{"formula": "MgAg2Zn", "sg": "P4/mmm", "xc": "rMGGAC", "average DOS within approximately ±0.2 eV of the Fermi level [states/eV per atom]": 0.256}
{"formula": "RuZn2Cu4", "sg": "R3m, rhombohedral", "xc": "HSE", "average DOS within approximately ±0.2 eV of the Fermi level [states/eV per atom]": 0.366}
{"formula": "HfCr4Al3", "sg": "P4/mmm", "case": "on the lattice of TaCr4Al3", "xc": "r²SCAN", "average DOS within approximately ±0.2 eV of the Fermi level [states/eV per atom]": 0.419, "spin polarization P close to the Fermi level [%]": -60.47, "maximum atom-resolved spin moment [μB]": 2.836, "orbital contribution to the magnetic moment of the most magnetic element [μB]": -0.034}
{"formula": "Mg2LuWO6", "sg": "C2/m", "xc": "OFR2", "average DOS within approximately ±0.2 eV of the Fermi level [states/eV per atom]": 0.490}
{"formula": "Ta3NbW2Pt2", "sg": "Pmm2, orthorhombic", "xc": "HSE12s", "average DOS within approximately ±0.2 eV of the Fermi level [states/eV per atom]": 0.545}
{"formula": "Pu", "sg": "Fddd, orthorhombic", "case": "(010) biaxial strain, ε = +3.6%", "xc": "GGA-PBEsol", "average DOS within approximately ±0.2 eV of the Fermi level [states/eV per atom]": 2.114, "mean Fermi speed [10⁵ m/s]": 2.394, "energy difference ΔE with respect to the unstrained lattice [meV atom⁻¹]": 53.79, "average in-plane stress (tensile positive) [GPa]": 13.29}
{"formula": "In3GeBi", "sg": "P21/m, monoclinic", "xc": "HSE", "remark": "doubtful", "average DOS within approximately ±0.2 eV of the Fermi level [states/eV per atom]": 0.400}
{"formula": "Rb2NbCl6", "sg": "Fm-3m, cubic", "xc": "r²SCAN", "average DOS within approximately ±0.2 eV of the Fermi level [states/eV per atom]": 1.176, "G_Hill [GPa]": 8.04, "VRH Young's modulus [GPa]": 20.56, "C11 [GPa]": 22.65, "C12 [GPa]": 11.93, "C44 [GPa]": 10.55}
{"formula": "La5As4Sb", "sg": "R-3m, rhombohedral", "xc": "HSE", "average DOS within approximately ±0.2 eV of the Fermi level [states/eV per atom]": 0.063}
{"formula": "Y4Co3Zn", "sg": "Pmm2, orthorhombic", "case": "+1% biaxial strain in (010), no Poisson relaxation", "xc": "GGA-PBEsol", "average DOS within approximately ±0.2 eV of the Fermi level [states/eV per atom]": 1.022, "spin polarization P close to the Fermi level [%]": -22.24, "maximum atom-resolved spin moment [μB]": 0.787, "energy difference ΔE with respect to the unstrained lattice [meV atom⁻¹]": 1.703, "average in-plane stress (tensile positive) [GPa]": 1.432}
{"formula": "PdPt5", "sg": "C2/m", "xc": "SCAN", "average DOS within approximately ±0.2 eV of the Fermi level [states/eV per atom]": 1.636}
{"formula": "W7Ni", "sg": "I4/mmm, tetragonal", "xc": "GGA-PBEsol", "remark": "doubtful: the average over energy may be far from the value at the Fermi level itself, and can even change the other way", "average DOS within approximately ±0.2 eV of the Fermi level [states/eV per atom]": 0.703}
{"formula": "VFePdNi", "sg": "P2/m, monoclinic", "case": "constrained to the MnFePdNi lattice", "xc": "WC", "average DOS within approximately ±0.2 eV of the Fermi level [states/eV per atom]": 1.010, "mean Fermi speed [10⁵ m/s]": 2.669, "spin polarization P close to the Fermi level [%]": -11.53, "maximum atom-resolved spin moment [μB]": 2.533}
{"formula": "BaHgCu2P2", "sg": "P-3m1, trigonal", "xc": "OFR2", "average DOS within approximately ±0.2 eV of the Fermi level [states/eV per atom]": 0.246}
{"formula": "TaRh2", "sg": "C2/m, monoclinic", "xc": "r²SCAN", "average DOS within approximately ±0.2 eV of the Fermi level [states/eV per atom]": 0.604, "total energy with respect to the Pnma structure [meV atom⁻¹]": 14.17}
{"formula": "Sm4SnPTe2", "sg": "P2/m, monoclinic", "case": "constrained to the La4SnPTe2 lattice", "xc": "GGA-PBEsol", "average DOS within approximately ±0.2 eV of the Fermi level [states/eV per atom]": 5.039, "spin polarization P close to the Fermi level [%]": 87.85, "maximum atom-resolved spin moment [μB]": 5.510}